| Crystal | Space group | Theory | Result | experimental value |
|---|---|---|---|---|
| hexagonal PtYAs | P6_3/mmc, No. 194 | r²SCAN | density 9.84 g/cm³; energy above competing phases -28 meV/atom; cohesive energy 5.60 eV/atom; states at Fermi level 0.23 per eV per atom | - |
| hexagonal ZnAcNS | P6_3mc, No. 186 | r2SCAN+rVV10 | density 6.78 g/cm³; energy above competing phases 45 meV/atom; cohesive energy 4.69 eV/atom | - |
| monoclinic Mo6Tl5Te9 | Pm, No. 6 | r²SCAN | density 7.40 g/cm³; energy above competing phases 61 meV/atom; cohesive energy 3.52 eV/atom; states at Fermi level 0.06 per eV per atom | - |
| tetragonal Mn2O5S | I4_1/amd, No. 141 | r2SCAN+U | density 3.73 g/cm³; energy above competing phases 56 meV/atom | - |
| cubic PtKP | P2_13, No. 198 | r²SCAN | density 6.54 g/cm³; cohesive energy 4.06 eV/atom; states at Fermi level 0.19 per eV per atom | - |
| triclinic La3CI6 | P-1, No. 2 | r2SCAN+rVV10 | density 5.01 g/cm³; energy above competing phases 46 meV/atom; cohesive energy 4.45 eV/atom | - |
| YNb2Si2 | I4/mmm | r²SCAN | density 5.83 g/cm³; cohesive energy 6.00 eV/atom; states at Fermi level 0.33 per eV per atom | - |
| orthorhombic Hf2HgSrO6 | Imm2, No. 44 | r2SCAN+rVV10 | density 9.33 g/cm³; energy above competing phases 58 meV/atom; cohesive energy 6.37 eV/atom | - |
| NiSeS | P213 | r2SCAN+rVV10 | density 5.67 g/cm³; cohesive energy 3.95 eV/atom | - |
| orthorhombic VMg2BiO6 | Cmcm, No. 63 | r²SCAN | density 5.07 g/cm³; energy above competing phases 6 meV/atom; cohesive energy 5.22 eV/atom | density = 5.093 g/cm³ (single crystal, calculated from X-ray cell, single-crystal X-ray diffraction) |
| tetragonal InKTe2 | I-4m2, No. 119 | r²SCAN | density 4.61 g/cm³; energy above competing phases 54 meV/atom; cohesive energy 2.79 eV/atom | - |
| monoclinic HoKRb2F6 | P2_1/c, No. 14 | r2SCAN+rVV10 | density 4.24 g/cm³; energy above competing phases 4 meV/atom | - |